crystal	space group	case	functional	remark	result
SnGe7Si4	Cm	-	PET-OMat-S (machine-learned potential)	-	wavenumber of the lowest-lying optical phonon at the Brillouin zone centre (negative if imaginary) 55.95 cm-1
monoclinic Ga5AlN6	Cm	uniaxial strain ∥ [010]: -2.4%	GFN1-xTB (tight binding)	-	energy relative to the unstrained structure 3.421 meV/atom; uniaxial stress (tension positive) -3.548 GPa
tetragonal Gd2O3	P-4m2	-	LDA+U	-	maximum spin magnetic moment on a single atom 6.857 Bohr magnetons
tetragonal Ti2CS2	I4/mmm	-	DFT-LDA	-	average volume per atom 16.1 A^3/atom
monoclinic ScVMo2	P2/m	+3% equibiaxial strain in (010)	GGA-PBEsol	without LO-TO splitting	top zone-centre optical mode 283 cm-1
Hf2CN	Pmmn	-	GGA-PBE	-	average DOS within approximately ±0.2 eV of the Fermi level 0.193 states/eV per atom
orthorhombic LaSbN2I2	Pmm2	1 GPa	PBE+D3(BJ)	-	longest Sb–neighbour distance in the first coordination sphere 2.208 angstrom; ΔV/V -3.166 %
cubic Mg2OsH6	Fm-3m	-1% equibiaxial strain in (111)	HSE06@PBE	-	computed direct band gap 4.643 eV